Crystal & Space group & System & Method & Remark & Net spin moment of the cell [μB] & Largest spin moment on one atom [μB] \\
\hline
monoclinic Hf2GeSiO8 & C2, monoclinic & Hf-site Ta (Ta_Hf) (site 2 of 2), 1/4 substitution & mBJ & - & 1 & 0.845 \\
Ge3BrI5 & P3m1 & In substituting for Ge (site 2 of 3), 16.7% In & rVV10 & doubtful & 0.278 & 0.076 \\